DFT results

Formula & Symmetry & Case & measured & Functional & Remark & Result \\
\hline
ThCr2Si2-type Pd2LaAs2(100) & - & 10.6 Å film & - & DFT-LDA & - & work function 4.15 eV \\
NiPdGe(001) & P4/nmm & 12.6 Å film & - & GGA-PBE & - & density of electronic states g(E) within roughly 0.2 eV on either side of the Fermi level 0.193 states/eV per atom \\
GeSi5 & Imm2 & (100) surface, 3.9 Å film, hydrogen-capped & - & PET-OMat-S (machine-learned potential) & - & surface energy referenced to the bulk and molecular H2 0.101 J/m² \\
Bi2Sb2S3TeSe2 & Pm & - & - & PBE+D3 & - & E_form -0.27 eV per atom \\
Sn2Ag3Li3 & Pmmm & Zn-on-Ag substitution (site 1 of 3), 16.7% Zn & - & GGA-PBEsol & - & density of electronic states g(E) within roughly 0.4 eV on either side of the Fermi level 0.310 states/eV per atom \\
ordered Ga0.8Al0.2Sb & Imm2 & - & Ga0.8Al0.2Sb (alloy, F-43m): band gap = 0.94 eV (300 K, cast ingot, p-type 8.6e17 to 2.8e18 cm-3, optical) & DFT-LDA & doubtful: the gap is so narrow that the bands may be crossed or inverted & theoretical E_gap 0.12 eV \\
HfSSe & P3m1 & 2D sheet, 1 layer & - & MS2 & doubtful & E_vac − E_CBM 5.02 eV \\
SnO2 & P42/nmc & - & SnO2 (P42/mnm): band gap = 3.7 eV (n-type) & r2SCAN+D3(BJ) & - & theoretical E_gap 1.76 eV \\
AlGaInAs3(11-20) & P3m1 & 4.2 Å film & - & GGA-PBE & - & mean distance to the closest neighbouring atom 2.464 Å; distance between the top and bottom atomic planes of the slab 2.876 Å; minimum distance between any two atoms 2.422 Å \\
Cu2Sb-type MnAlGe & P4/nmm & (001) surface, 11.7 Å film & - & DFT-LDA & doubtful: it includes the strain energy of another functional's geometry & surface formation energy 1.65 J/m² \\
trigonal Te & P3121 & (0001) surface, 11.9 Å film & Te (P3121): ionisation energy = 4.9 eV (sum of gap and electron affinity) & HSEsol & - & VBM depth below vacuum 5.74 eV \\
Pb3GeSi3C5 & P3m1 & neutral Ge-on-Pb antisite (site 2 of 3), 36-atom cell, from the pure elements & - & GGA-PBEsol & doubtful: it includes the strain energy of another functional's geometry & ΔEf -2.06 eV \\
ordered Cd0.6Zn0.1Hg0.3Se0.2Te0.8 & C2 & - & - & SevenNet-0 (machine-learned potential) & - & aggregate shear-wave velocity VS 1.304 km s⁻¹; θD^el 134.5 K \\
AlGaNAs & P2221 & - & - & GGA-PBE & - & lattice constant a 5.063 Å; cell parameter along the b axis 5.127 Å; cell parameter along the c axis 5.101 Å; mass density 4.656 g/cm3; mean distance to the closest neighbouring atom 2.116 Å; mean As–neighbor distance (4 nearest neighbors) 2.395 Å \\
ordered Mg0.25Zn0.75O & R3m & neutral vacant Zn site (site 3 of 3), 32-atom cell & - & GGA-PBE & doubtful: the moment doesn't fit the electron count, so bands are partly filled on this k-mesh & total magnetic moment per cell 1.884 μ_B; largest atomic spin magnetic moment 0.361 μ_B \\
NiPdSi2(010) & P21/m & 5.1 Å film & - & GGA-PBE & - & work function 4.47 eV \\